* vitreous TiO<sub>2</sub>, reaction Ti-O + HF → Ti-F + H-O of one molecule with one Ti-O bond, at one 1.78 Å bond picked for a low transition state, with the attacked Ti bonded to 5 O, and the leaving O to 2 Ti at an angle of 131° to the bond, in the product: r2SCAN+rVV10 (remark: a learned potential made the glass; other bonds change too; the attacked bond doesn't fully break) distance from the attacked Ti to the leaving O 1.96 Å, distance from the attacked Ti to the molecule's F 1.92 Å, distance from the molecule's F to the transferred H 3.24 Å, distance from the leaving O to the transferred H 0.98 Å